DFT results

## reactant-side complex (gas-phase insertion, SnCl2 + GeH2 → Sn(GeH2Cl)Cl), S = 0
ωB97X-D3(BJ) results
r(Sn–Cl) of the scissile bond: 2.53 Å
Sn–Cl Mayer BO (bond cleaved in the reaction): 0.58
r_Sn–Ge (bond formed during the reaction): 3.17 Å
Sn-Ge Mayer bond order (bond formed by the reaction): 0.27
r_Ge–Cl (bond formed during the reaction): 2.41 Å
Ge-Cl Mayer bond order (bond formed by the reaction): 0.55

## SnCl4 + GeH4 → SnHCl3 + GeH3Cl ligand-exchange transition state in the gas phase, singlet pathway
ωB97X-D3(BJ) results
breaking Sn–Cl bond length: 2.47 Å
MBO of the breaking Sn–Cl bond: 0.64
breaking Ge–H bond length: 1.81 Å
MBO of the breaking Ge–H bond: 0.40
incipient Sn–H bond distance: 1.83 Å
MBO of the forming Sn–H bond: 0.52